Q: What does PBEsol give for Al2Zr2Sc4ON (space group I4/mmm, #139) (on the lattice of Sc4Zr2In2ON) (remark: without LO-TO splitting)?
A: The highest-frequency Γ mode without LO–TO splitting is 544 cm⁻¹.

Task: estimate the r2SCAN result for PdBaP (space group P63/mmc, #194) (remark: without LO-TO splitting).
Answer: highest-frequency Γ mode without LO–TO splitting 265 cm⁻¹